formula & system & functional & remark & slab LUMO energy relative to vacuum after the reaction step (any gaseous product removed) [eV] \\
\hline
H-saturated Si(001)-(2×1) surface & reaction Si(SiH3)4(g) + H* → Si(SiH3)3* + SiH4(g) (exchange with a surface group; the two bonds swap partners) at a surface Si atom, A$_{cell}$ = 2.36 nm² & HSE06-D3(BJ)//r2SCAN+rVV10 & its k-points omit Γ, so the gap may be too wide & -3.23 \\
OH-terminated α-cristobalite SiO$_2$(101) with 4.9 OH nm⁻² as single silanols & reaction O-H* + InMe2(dmp) → O-InMe(dmp)* + CH4 (first ligand exchange; dmp = 3-dimethylaminopropyl), A$_{cell}$ = 1.63 nm² & HSE06-D3(BJ)//r2SCAN+rVV10 & - & -0.79 \\